First-principles data

Formula	Case	Functional	Remark	EDW (shear wall, FK model) [eV/nm]	Frenkel-Kontorova tensile soliton energy [eV/nm]	Frenkel–Kontorova soliton width for a tensile wall [nm]
WSSe (Se-W-S upward) sliding atop WSSe (S-W-Se upward) from AbA BcB to AbA CaC stacking	ε_biaxial = +4%, registry given bottom first, anions in caps	r²SCAN+rVV10	not checked against measurements	0.834	1.334	6.43
bilayer of MoSiGeN4 (N-Ge-N-Mo-N-Si-N from the bottom) on MoSiGeN4 (N-Si-N-Mo-N-Ge-N from the bottom) sliding from AbBcBbA BcCaCcB to AbBcBbA CaAbAaC stacking	stacking order: bottom → top, anions: uppercase	DFT (LDA)	not checked against measurements	1.472	2.509	12.09
GaSe-type Ga₂SSe bilayer (upper layer Se-Ga-Ga-S, lower layer S-Ga-Ga-Se, from the bottom) sliding from AbbA BccB to AbbA CaaC stacking	stacking order: bottom → top, anions: uppercase	optB86b-vdW	not checked against measurements; sensitive to the choice of valence shells	0.652	1.051	7.11